an N dangling bond (backed by three Ga) with Se in place of the N near the interface of HfO2 on GaN(0001), 1.2 Å into the GaN from interface 2, the N face, (000-1), of GaN against HfO2; r²SCAN (remark: one site in one model; not checked against measurements); passivation reaction energy (negative if exothermic) exchanging atoms with trigonal Se and N2 molecules (Fermi level at mid-gap of GaN): 0.17 eV